At the revTPSS level, a neutral vacant Se site (5-fold site) in SrLaAgSe3 (Cmcm, #63) (relative to the pure elements, supercell of 36 atoms) (remark: doubtful: it includes the strain energy of another functional's geometry) shows an energy of formation of 3.4 eV. At the DFT (PBEsol) level, a neutral Au-on-Pd antisite in Ba3Pd4Au4 (I-42m, #121) (relative to the pure elements, supercell of 33 atoms) shows an energy of formation of -0.1 eV.